Task: estimate the DFT (PBE) result for LiCsBr2 in P4/nmm, tetragonal.
Answer: shear modulus (Hill average) 5.17 GPa, Young's modulus (Hill average) 13.80 GPa, elastic constant C11 21.99 GPa, elastic constant C12 20.36 GPa, elastic constant C13 4.39 GPa and elastic constant C33 25.43 GPa

Task: estimate the DFT (PBE) result for NbSiC2 in P63mc.
Answer: density of states within about 0.4 eV of the Fermi level 0.395 states/eV per atom

Task: estimate the r2SCAN meta-GGA result for a hafnium-for-titanium substitution in TiZrSi2 in Pmn21, orthorhombic (sublattice concentration 1/8) (remark: doubtful: it includes the strain energy of another functional's geometry).
Answer: substitution energy -0.06 eV

Q: What does r2SCAN meta-GGA give for cadmium diphosphide (CdP2) in I4122, tetragonal?
A: The bulk modulus is 53 GPa.

Task: estimate the PET-OMat-S (machine-learned potential) result for neutral interstitial nitrogen in GaScYN3 in P3m1, trigonal (24-site supercell, all Δμ = 0 relative to the elemental phases).
Answer: formation energy 2.82 eV

Task: estimate the r2SCAN meta-GGA result for a fluorine-for-oxygen substitution (site 1 of 3) in Al2LuScO6 in P-3m1, trigonal (sublattice concentration 1/18).
Answer: net spin moment of the cell 0.938 μB and largest spin moment on one atom 0.166 μB

Task: estimate the DFT (PBE) result for PbSnSi2Ge4 in Pm, monoclinic.
Answer: density 5.261 g/cm³, mean distance to the nearest neighbour 2.501 Å, lattice constant a 7.286 Å, lattice constant b 4.202 Å, lattice constant c 7.350 Å and β of the conventional cell 109.4 °

Q: What does PBE+D3(BJ) give for Zn6Se3Te2S in P1, triclinic (remark: doubtful: it includes the strain energy of another functional's geometry)?
A: The energy of mixing from Zn2SeTe and Zn2SeS in the P2 structure is 11.82 meV/atom.

Task: estimate the DFT (PBEsol) result for the (10-10) surface of NiZnGa2 in P-3m1 (16.7 Å film).
Answer: mean distance to the nearest neighbour 2.375 Å, distance between the film's outermost nuclei 14.71 Å and shortest distance between two atoms 2.298 Å

Task: estimate the DFT (PBEsol) result for GaIn3PSb3 in Amm2, orthorhombic.
Answer: mean distance from In to its 4 nearest neighbours 2.750 Å

Task: estimate the DFT (PBEsol) result for a neutral missing antimony atom in FeTaSb in I-4m2, tetragonal (biaxially strained by -0.5% in the (001) plane (ordered-cell indices), supercell of 24 atoms, chemical potentials of the pure elements).
Answer: formation energy 6.04 eV

Task: estimate the HSE06@PBE result for a free-standing 2D crystal of Bi2Te2Se in R3m, rhombohedral (1 monolayer) (remark: doubtful).
Answer: electron affinity 4.53 eV